Computed values

1. Ir4PdPtNi2Si8 (Cm): LAK (remark: doubtful: it includes the strain energy of another functional's geometry) heat of formation -0.6 eV per atom
2. B1 C3 Ir6 Lu1 Y1 (P-6m2, no. 187): PBE heat of formation -0.1 eV per atom
3. InS (P63/mmc): PBE+D3(BJ) heat of formation -0.6 eV per atom [lab value: InS (Pnnm): formation enthalpy -138.1 kJ/mol (298.15 K)]
4. TiCo6Si6 (P6/mmm): PET-OMat-S (machine-learned potential) heat of formation -0.6 eV per atom